First-principles data

crystal; space group; functional; energy relative to competing phases [meV per atom]
ZnWN2; P63/mmc; HSE06; 18
Si8BAs; P1; r²SCAN; 34
CaHgCl4; P21/c; r2SCAN+rVV10; 40
Zn2Ga2Te3Cl4; P1; r2SCAN+rVV10; 38